| crystal | symmetry | theory | remark | bulk modulus K [GPa] | experiment |
|---|---|---|---|---|---|
| orthorhombic SrCaSnO4 | #26 | MACE-MPA-0 (machine-learned potential) | - | 109 | - |
| monoclinic ZnAl2Se2S2 | #3 | PET-OMat-S (machine-learned potential) | - | 48 | - |
| trigonal La3GeS2 | #164 | PBEsol | - | 73 | - |
| tetragonal GaIn2As2Sb | #119 | LDA | - | 59 | - |
| cubic LaYInCd | #216 | MACE-MPA-0 (machine-learned potential) | - | 51 | - |
| rhombohedral Cd2Mg4S5Se | #160 | PBE0 | - | 58 | - |
| cubic AgNi4Sn | #216 | MACE-MPA-0 (machine-learned potential) | - | 134 | - |
| rhombohedral NaBiSSe | #160 | PBEsol | - | 41 | - |
| orthorhombic SrCuH3 | #36 | PBEsol | - | 47 | - |
| cubic MgTaCu2 | #225 | PBEsol | - | 143 | - |
| hexagonal BaSe | #194 | PBEsol | - | 39 | BaSe (Fm-3m): bulk modulus 43 GPa (high-pressure x-ray diffraction) |
| NaBaBi | F-43m | PET-OMat-S (machine-learned potential) | - | 20 | - |
| Ni2Ag3 | R-3m | PBEsol | - | 151 | - |
| orthorhombic Pr2Ag2ZnHgGa4 | #21 | PET-OMat-S (machine-learned potential) | - | 72 | - |
| tetragonal WPtAg | #129 | PBEsol | - | 214 | - |
| monoclinic Sr2ZnPBi | #11 | PET-OMAD-S+D3(BJ) (machine-learned potential) | - | 34 | - |
| cubic HfCu3 | #221 | SevenNet-0 (machine-learned potential) | - | 96 | - |
| HgInSbSe | R3m | PET-OMAD-S (machine-learned potential) | - | 44 | - |
| Sr5Se3STe | Cm | PET-MAD-S 1.6 (machine-learned potential) | - | 43 | - |
| rhombohedral CaLaSbTe | #160 | PET-OMAD-S (machine-learned potential) | - | 41 | - |
| orthorhombic Ga2Al2As3Sb | #38 | PET-MAD-S 1.6 (machine-learned potential) | - | 63 | - |
| Ba2NI | R-3m | PBEsol | - | 40 | - |
| trigonal BAl3P3Sb | #156 | MACE-MPA-0 (machine-learned potential) | - | 79 | - |
| triclinic BiAsTa2O8 | #2 | PBEsol | - | 77 | - |
| rhombohedral Ta2TiNb3 | #166 | HSE06 | - | 184 | - |
| rhombohedral CdGa4Bi4S | #160 | MACE-MPA-0 (machine-learned potential) | - | 44 | - |
| tetragonal Au2HgSiTe4 | #121 | PBEsol | - | 55 | - |
| triclinic CsRb3As4H4 | #1 | PBEsol | doubtful: it relaxed to a cell whose proportions differ from the given one's by over 8% | 13 | - |
| rhombohedral CdTlAs3O6 | #146 | PBEsol | - | 25 | - |
| cubic W2ZnS4 | #227 | PET-MAD-S 1.6 (machine-learned potential) | - | 130 | - |
| tetragonal B5N4Sb | #82 | GFN1-xTB (tight binding) | - | 240 | - |
| rhombohedral Al5PAs2Sb2 | #160 | PET-MAD-S 1.6 (machine-learned potential) | - | 62 | - |